DFT results

HSE06 run on tetragonal Rh₂AgCu₃ (space group P4/mmm, No. 123) finished: DOS near EF (about ±0.4 eV) = 0.477 states/eV per atom, spin polarization around the Fermi energy = -50.40 %, max. atomic spin moment ms = 1.142 μB
PBEsol run on monoclinic Ga₃AlN₃As (space group Cm, No. 8), substitutional Si impurity at the Ga site (next to 4 N), with 8.33% silicon finished: DOS near EF (about ±0.4 eV) = 0.106 states/eV per atom
MS0 run on monoclinic W₅MoIr₅Cu (space group Pm, No. 6), substitutional Re impurity at the W site (site 5 of 5), sublattice concentration 1/10 finished: DOS near EF (about ±0.4 eV) = 0.554 states/eV per atom
HSE06 run on cubic Nb₄SbSe₈ (space group F4̄3m, No. 216) finished: DOS near EF (about ±0.4 eV) = 0.595 states/eV per atom
HSE06 run on tetragonal HfPdCu (space group P4/nmm, No. 129), substitutional Ag impurity at the Pd site, sublattice concentration 1/8 finished: DOS near EF (about ±0.4 eV) = 0.248 states/eV per atom
optB88-vdW run on Ca3Pt8In (space group Cm), Sc substituting for Ca (next to 4 Ca and 12 Pt), 1 in 9 finished: DOS near EF (about ±0.4 eV) = 0.501 states/eV per atom
r2SCAN run on Ag9In5 (space group P3m1), Cd substituting for In (site 4 of 5), 20% Cd finished: DOS near EF (about ±0.4 eV) = 0.302 states/eV per atom
vdW-DF2 run on orthorhombic CaCuIn₂ (space group Cmcm, No. 63) finished: DOS near EF (about ±0.4 eV) = 0.369 states/eV per atom
rev-vdW-DF2+SOC run on 1T-TiSe₂ (space group P3̄m1, No. 164) finished: DOS near EF (about ±0.4 eV) = 0.367 states/eV per atom
PBEsol+U run on trigonal TaW₃MoN₅ (space group P3m1, No. 156) finished: DOS near EF (about ±0.4 eV) = 0.461 states/eV per atom
r²SCAN+SOC run on cubic Cu₂In (space group Fd3̄m, No. 227), substitutional Ga impurity at the In site, sublattice concentration 1/8 (remark: doubtful) finished: DOS near EF (about ±0.4 eV) = 0.268 states/eV per atom
HSEsol run on full-Heusler MnFe₂Si, substitutional Zn impurity at the Mn site, with 25% zinc finished: DOS near EF (about ±0.4 eV) = 0.506 states/eV per atom, spin polarization around the Fermi energy = -39.84 %, total spin magnetic moment of the cell = 29.01 μB, max. atomic spin moment ms = 3.332 μB